Computed values

| Crystal | Space group | System | Functional | Remark | Result |
|---|---|---|---|---|---|
| nickel monoaluminide (NiAl) | Pm$\bar{3}$m | Ir diffusing by the vacancy mechanism, starting from Ir on Al's site and a vacancy of Al, whose lowest pair has Ir moved to Ni's site, rich limits set by the pure elements or spontaneous vacancies, ignoring other compounds | RPBE on r²SCAN geometries | the same calculation in r2SCAN missed its lab check; a lower, disordered structure isn't counted; an upper bound; diffusion in real samples may be far faster | activation energy for diffusion including vacancy formation in the nickel-rich limit 2.43 eV; activation energy for diffusion including vacancy formation in the aluminum-rich limit 3.47 eV |
| MoC | P-6m2 | V migration by the vacancy mechanism, on Mo's site, paired with a vacancy of Mo, rich limits set by the pure elements or spontaneous vacancies, ignoring other compounds | DFT (r2SCAN) | this method missed its lab check; diffusion in real samples may be far faster | activation energy for diffusion including vacancy formation in the molybdenum-rich limit 8.72 eV; activation energy for diffusion including vacancy formation in the carbon-rich limit 8.29 eV |